DFT results

transition-state theory on ωB97M-V//r²SCAN+rVV10 predicts that the reaction O-H* + Hf(NMe2)4 → O-Hf(NMe2)3* + HNMe2 (Hf(NMe2)4 = tetrakis(dimethylamido)hafnium) at a full inhibitor layer of butanethiol (bound by BuSH → C4H9S* + H*; 0.7 per nm²) on dried a-SiO₂ with strained, exposed Si sites and 1.4 free OH/nm² (cell footprint 1.45 nm², gas pressure set to 10 Pa) (remark: not checked against measurements; from a constrained structure, not a true saddle; one patch of a glass that a learned potential made; the slab has a lower form; with estimated vibrations) has a log10 of the net rate per site in s⁻¹ at 150 °C, for this reaction in the absence of competing ones of -1.6, a log10 of the net rate per site in s⁻¹ at 250 °C, for this reaction in the absence of competing ones of 1.0 and a log10 of the net rate per site in s⁻¹ at 350 °C, for this reaction in the absence of competing ones of -0.1.